Simulation summary

Crystal; Symmetry; System; Theory; Result
thiourea phase I (CH4N2S); -; -; HSE06+D3; calculated minimum direct energy gap 4.600 eV
zirconium germanate; P4/nbm, tetragonal; -1% biaxial strain in the (001) plane; r2SCAN; calculated minimum direct energy gap 4.247 eV
Al2 Pd1; Fm-3m, cubic; at 8 GPa; r2SCAN; atomic volume 16.2 Å^3/atom
Ge1 Se1 Ta2 Te1; P3m1, trigonal; -; vdW-DF-cx; formation enthalpy -0.30 eV/atom
As1 Ba3 Br2 Cl1; P4/mmm, tetragonal; -; LDA; "single-crystal elastic constant C33 86.29 GPa; single-crystal elastic constant C44 8.89 GPa; Poisson's ratio (Hill) 0.286; longitudinal acoustic velocity (polycrystalline average) 3.652 km s⁻¹; v_t (polycrystal) 1.998 km s⁻¹; elastic-constant Debye temperature T_D 198.4 K"
CaAg6Sb2; P4/mmm; -; HSEsol+SOC; density of states N(E) averaged over approximately E_F ± 0.2 eV 0.287 states/eV per atom
C1 Ti2 Zr1; Cmmm, orthorhombic; -; r2SCAN; "density of states N(E) averaged over approximately E_F ± 0.2 eV 0.779 states/eV per atom; Fermi velocity averaged over the Fermi surface 2.998 10⁵ m/s"
Ni1 Ru7; P-6m2, hexagonal; -1.5% biaxial strain in the (10-10) plane, other dimensions held; PET-OMAD-S (machine-learned potential); "energy difference ΔE with respect to the unstrained lattice 14.09 meV atom⁻¹; ⟨σ_∥⟩ (tension positive) -12.02 GPa"